First-principles data

- Ru2Rh2Co3 in R3m, (11-20) surface, 3.9 Å film: vdW-DF2 total magnetic moment per atom 0.86 μB per atom
- Ca2MnBr6 in C2/m, atomically thin sheet, 1-layer slab: SCAN total magnetic moment per atom 0.56 μB per atom
- Cu3Au-type PtNi3, (311) surface plane, slab thickness = 6.5 Å: HISS (remark: doubtful) total magnetic moment per atom 0.74 μB per atom
- YFePdSi2 in I-4m2, (100) surface plane, slab thickness = 11.8 Å: PBEsol total magnetic moment per atom 0.08 μB per atom
- CeAg2In in Fm-3m: MVS total magnetic moment per atom 0.27 μB per atom
- RbMnP in P4/nmm: HSE12s total magnetic moment per atom 1.49 μB per atom
- Cs2MoOBr5 in I4mm, (100) surface plane, slab thickness = 3.7 Å: r²SCAN+D3(BJ) total magnetic moment per atom 0.11 μB per atom
- Ba3Fe2PbO9 in P-3m1: TM total magnetic moment per atom 0.53 μB per atom
- Ti2CoPd in P4/mmm, (110) surface plane, slab thickness = 5.9 Å: r²SCAN+rVV10 (remark: doubtful) total magnetic moment per atom 0.09 μB per atom
- RuIr2Co2, thin film exposing the (0001) face, about 10 Å thick, orientation given in the ordered crystal's axes, with copper in place of the outermost iridium: optB86b-vdW total magnetic moment per atom 0.43 μB per atom
- EuNiSi2 in Cmcm, (001) surface plane, slab thickness = 4.0 Å: HSE06 (remark: not the ground state) total magnetic moment per atom 1.88 μB per atom
- CeAl, thin film exposing the (110) face, approximately 9 Å thick, with La on the outermost Ce sites: rVV10 total magnetic moment per atom 0.32 μB per atom
- Tm2Ni2Al in Immm: PBEsol total magnetic moment per atom 0.52 μB per atom
- Co2Al3 in R-3m: HSE12 total magnetic moment per atom 0.70 μB per atom
- FeCo3Ga2 in P4/mmm, (110) surface plane, slab thickness = 8.0 Å: r2SCAN total magnetic moment per atom 1.01 μB per atom
- Pt4Ni4Ga in I4/mmm: r²SCAN-L total magnetic moment per atom 0.30 μB per atom